First-principles data

PBE gives MnCoB$_{2}$ (P2$_{1}$/m) a density ρ of 7.00 g/cm³, an E$_{compound}$ − E$_{competing}$ phases of 55 meV/atom, a cohesive energy (E$_{coh}$) of 5.74 eV/atom and an electronic density of states at the Fermi level N(E$_{F}$) of 0.63 per eV per atom. r2SCAN+rVV10 gives NiCo$_{2}$FeSe$_{8}$ (P-1) a density ρ of 7.10 g/cm³, an E$_{compound}$ − E$_{competing}$ phases of 16 meV/atom, a cohesive energy (E$_{coh}$) of 3.79 eV/atom and an electronic density of states at the Fermi level N(E$_{F}$) of 0.25 per eV per atom.